Simulation summary

DFT-r2SCAN predicts that tetragonal Ca4Se5Sn in I4, No. 79 has a hydrogenic acceptor ionization energy EA of 39.75 meV, an effective acceptor Bohr radius aA of 8.0 angstrom and a total (electronic + ionic) dielectric constant ε0 for screening of a point charge of 20.7.